Simulation summary

Formula & Case & Method & Remark & Adiabatic ionisation potential (AIP) [eV] \\
\hline
gaseous Ir(Me-amd)2 & name: bis(N,N'-dimethylacetamidinato)iridium & ωB97M-V//ωB97X-D3(BJ) & not checked against measurements; a ground state's spin is unsure & 5.96 \\
gaseous BMe2(NHtBu) & name: (tert-butylamino)dimethylborane & PBE0-D3(BJ)//ωB97X-D3(BJ) & not checked against measurements & 8.39 \\
gaseous PF3 & name: phosphorus trifluoride & CCSD(T)//ωB97X-D3(BJ) & not checked against measurements & 11.34 \\
gaseous Ga(SMe) & name: (methanethiolato)gallium & ωB97M-V//ωB97X-D3(BJ) & not checked against measurements & 8.23 \\